Simulation summary

When triclinic La2GeO4(CO3) (space group P-1, no. 2) is calculated with r2SCAN meta-GGA, the strongest infrared line wavenumber is 1406 cm^-1, the IR intensity of the most intense mode is 1821 km/mol, the total IR intensity is 9362 km/mol and the wavenumber of the highest-lying longitudinal polar phonon is 1518 cm^-1.